ScPtIn₂ (space group I4/mmm) / r²SCAN (remark: doubtful) / D(E) averaged from about 0.2 eV below to about 0.2 eV above E_F: 0.477 states/eV per atom
Sc₂CuGa₃ (space group P3m1), (112̄0) facet, 10.5 Å film / r²SCAN / D(E) averaged from about 0.2 eV below to about 0.2 eV above E_F: 0.504 states/eV per atom
Nb₆WRh (space group I4/mmm) / r²SCAN / D(E) averaged from about 0.2 eV below to about 0.2 eV above E_F: 0.681 states/eV per atom
Hf3S4Te2 (space group C2/m) / rVV10 / D(E) averaged from about 0.2 eV below to about 0.2 eV above E_F: 0.155 states/eV per atom / arithmetic mean of the Voigt and Reuss shear moduli: 19.31 GPa / isotropic Young's modulus in the Voigt–Reuss–Hill (VRH) scheme: 47.34 GPa / VRH Poisson's ratio: 0.226
ordered Hf₀.₅Ti₀.₅Te₂ (space group P2/m) / optB88-vdW / D(E) averaged from about 0.2 eV below to about 0.2 eV above E_F: 0.376 states/eV per atom / arithmetic mean of the Voigt and Reuss shear moduli: 18.44 GPa / isotropic Young's modulus in the Voigt–Reuss–Hill (VRH) scheme: 45.82 GPa / VRH Poisson's ratio: 0.242
AuAsTe (space group C2/m), (100) facet, 17.2 Å film / r²SCAN / D(E) averaged from about 0.2 eV below to about 0.2 eV above E_F: 0.172 states/eV per atom
Mg₃Ga (space group Pm3̄m) / optB86b-vdW / D(E) averaged from about 0.2 eV below to about 0.2 eV above E_F: 0.390 states/eV per atom / avg. Fermi velocity v_F: 10.28 10⁵ m/s
Co₂CuSn₄ (space group R3̄m), (101̄1) facet, 7.0 Å film / r2SCAN+rVV10 / D(E) averaged from about 0.2 eV below to about 0.2 eV above E_F: 0.688 states/eV per atom
Co₂NiGa₃ (space group P4/mmm) / HSE06 / D(E) averaged from about 0.2 eV below to about 0.2 eV above E_F: 0.179 states/eV per atom
HfOsAs (space group P6̄2m), (101̄0) facet, 22.5 Å film / optB88-vdW / D(E) averaged from about 0.2 eV below to about 0.2 eV above E_F: 0.540 states/eV per atom
Ag₅Cu₄ (space group P3̄m1), (101̄0) facet, 9.6 Å film / PBEsol / D(E) averaged from about 0.2 eV below to about 0.2 eV above E_F: 0.279 states/eV per atom
Co2AlSi (space group Fm-3m), (110) surface, 3.9 Å film / BEEF-vdW / D(E) averaged from about 0.2 eV below to about 0.2 eV above E_F: 0.832 states/eV per atom / highest spin moment of any atom: 0.000 μB
Ir₆Al₂B (space group Fm3̄m), (111) facet, 4.5 Å film / rMS-RPBEl / D(E) averaged from about 0.2 eV below to about 0.2 eV above E_F: 0.921 states/eV per atom
SrLa₂ (space group P3̄m1), (101̄1) facet, 9.3 Å film / r²SCAN / D(E) averaged from about 0.2 eV below to about 0.2 eV above E_F: 1.647 states/eV per atom
Nb₆WPd (space group I4/mmm), (100) facet, 11.4 Å film / HSE12 / D(E) averaged from about 0.2 eV below to about 0.2 eV above E_F: 0.696 states/eV per atom
ZrCuGa (space group Pnma), (100) surface, 12.9 Å film / r²SCAN / D(E) averaged from about 0.2 eV below to about 0.2 eV above E_F: 0.757 states/eV per atom
Ta₅Ru₆Ni (space group Immm), (001) facet, 12.8 Å film / r²SCAN / D(E) averaged from about 0.2 eV below to about 0.2 eV above E_F: 0.672 states/eV per atom
LaNiSb (space group P6₃/mmc), (112̄0) facet, 10.9 Å film / WC / D(E) averaged from about 0.2 eV below to about 0.2 eV above E_F: 0.340 states/eV per atom
BaInGe (space group P3m1), (11-20) surface, 9.1 Å film / HSE06 / D(E) averaged from about 0.2 eV below to about 0.2 eV above E_F: 0.408 states/eV per atom
CaAu₂Si₂, slab cut parallel to the (100) plane, about 11 Å thick / PBEsol / D(E) averaged from about 0.2 eV below to about 0.2 eV above E_F: 0.418 states/eV per atom
Ti₂Rh (space group I4/mmm), (001) facet, 19.4 Å film / PBEsol / D(E) averaged from about 0.2 eV below to about 0.2 eV above E_F: 1.045 states/eV per atom
Zr₂AlSi₂, slab cut parallel to the (100) plane, about 8 Å thick (on the ordered crystal's own axes), with Ga for the outermost Al / HSE06 / D(E) averaged from about 0.2 eV below to about 0.2 eV above E_F: 0.386 states/eV per atom
Au₂AgZn (space group R3̄m), (112̄0) facet, 4.3 Å film / LDA (remark: doubtful) / D(E) averaged from about 0.2 eV below to about 0.2 eV above E_F: 0.461 states/eV per atom
CaVGe₃ (space group P6₃/mmc), (112̄0) facet, 12.3 Å film / HSE06 / D(E) averaged from about 0.2 eV below to about 0.2 eV above E_F: 0.341 states/eV per atom